First-principles data

## Ni3In (L12) at In richness 1
Our DFT code (PBE, five facets) results
share of the leading facets: 99.3 %
mean work function: 4.18 eV
mean surface stress: 0.906 N/m

## PdMg (B2) phase at Mg richness 0
VASP (PBEsol) results
share of the leading facets: 92.0 %